Computed values

[HSE06 hybrid DFT] B2AsP (P-4m2), 4 + 4 superlattice: cell volume per atom = 13 A^3/atom
[DFT (PBEsol)] hexagonal Fe2Co2PtNi (#191), 2 + 2 superlattice: ρ_calc = 11.64 g cm⁻³, average nearest-neighbour interatomic distance = 2.366 angstrom, a-axis length = 4.010 angstrom, c = 9.905 angstrom, mean separation ⟨d⟩ between cobalt and its 11 closest neighbors = 2.514 angstrom, mean separation ⟨d⟩ between iron and its 11 closest neighbors = 2.513 angstrom
[r2SCAN meta-GGA] orthorhombic GdScCu4 (#51), 1 + 1 superlattice: formation energy per atom = -0.2 eV/atom
[DFT (PBEsol)] tetragonal CuNiO2 (#115), 2 + 2 superlattice: cell volume per atom = 10 A^3/atom
[r2SCAN meta-GGA] monoclinic Cu2C2N2SeS (#7), 2 + 2 superlattice: formation energy per atom = 0.2 eV/atom
[WC] tetragonal Co2Ir2Rh (#83), 1 + 1 superlattice: calculated E_gap = 0.0 eV
[TASK] VSe2H, freestanding sheet, two layers, turned 180°, Se over H: electron affinity (EA) = 4.1 eV
[vdW-DF3-opt2] HfTi2AlN (Cmcm): mean density of states in a window of roughly ±0.4 eV centred on EF = 0.582 states/eV per atom
[DFT (PBEsol)] rhombohedral BiInAsP (#160), 4 + 4 superlattice: cell volume per atom = 23 A^3/atom
[r2SCAN meta-GGA] tetragonal TaMnNi2 (#139): calculated E_gap = 0.0 eV
[AM05] tetragonal RbAuC2 (#123): formation energy per atom = 0.2 eV/atom
[r2SCAN meta-GGA] theta-tantalum nitride (#187): ρ_calc = 15.03 g cm⁻³, average nearest-neighbour interatomic distance = 2.226 angstrom, a-axis length = 2.936 angstrom, c = 2.884 angstrom, mean separation ⟨d⟩ between tantalum and its 6 closest neighbors = 2.226 angstrom; vs measured: a = 2.936, c = 2.886 Å (WC type); TaN (phase not stated): density 14.4 g/cm³
[DFT (PBEsol)] tetragonal Mn2FeAl (#123): bulk modulus = 189 GPa
[HSE06+D3(BJ)] trigonal ZrTaSTe3 (#156) (remark: doubtful: it includes the strain energy of another functional's geometry): formation energy per atom = -0.9 eV/atom
[DFT (PBEsol)] ScWFe (Imma): cell volume per atom = 16 A^3/atom
[AM05] TiGeO4 (Cmmm), 1 + 1 superlattice: strong optical absorption onset E_onset at 10 μm⁻¹ = 3.117 eV, R(589 nm) = 21.90 %, index of refraction at 589 nm = 2.755, extinction coefficient at 589 nm = 0.097, index of refraction at 193 nm = 2.303, extinction coefficient at 193 nm = 1.173
[WC] tetragonal MgCdCo2Ni2In2 (#115), 1 + 1 superlattice: net magnetization = 0.1 μB/atom
[WC] trigonal GdLuO3 (#156), 1 + 1 superlattice: harmonic average of the effective mass of holes over crystal directions = 0.962 m₀, maximum atom-resolved spin moment = 6.878 Bohr magnetons
[r2SCAN meta-GGA] Bf-titanium monoboride: ρ_calc = 4.590 g cm⁻³, average nearest-neighbour interatomic distance = 2.087 angstrom, a-axis length = 3.284 angstrom, lattice constant b = 8.478 angstrom, c = 3.050 angstrom, mean separation ⟨d⟩ between titanium and its 7 closest neighbors = 2.385 angstrom; vs measured: TiB (Pnma): density 4.5 g/cm³
[DFT-LDA] Cs2Al2BiAsH2 (P3m1), 1 + 1 superlattice (remark: doubtful: the gap is so narrow that the bands may be inverted): harmonic average of the effective mass of holes over crystal directions = 0.180 m₀
[HSE06+D3(BJ)] monoclinic HfTiZr2S2Se6 (#6), 1 + 1 superlattice: median energy of optical transitions = 3.557 eV
[r²SCAN+SOC] CdHgZn4Se2Te4 (C222), 2 + 2 superlattice (remark: doubtful: it includes the strain energy of another functional's geometry): formation energy per atom = -0.4 eV/atom
[PET-MAD-S 1.6 (machine-learned potential)] MgHfNbC (P2/m), 1 + 1 superlattice: formation energy per atom = -0.5 eV/atom
[PET-MAD-S 1.6 (machine-learned potential)] orthorhombic Pd3Cu2Sb (#65): formation energy per atom = -0.3 eV/atom